rev-vdW-DF2 gives solid Mn(C13H9)(CO)3 (C13H9 has SMILES c1ccc2c(c1)cc1cccc[c-]12) (molecular crystal, space group P212121, 8 formula units per primitive cell) a mean Mn-C bond length of 2.033 Å, a shortest intermolecular O-H contact of 2.31 Å, a shortest intermolecular C-H contact of 2.64 Å, a shortest intermolecular C-C contact of 3.22 Å and a shortest intermolecular Mn-C contact of 4.36 Å.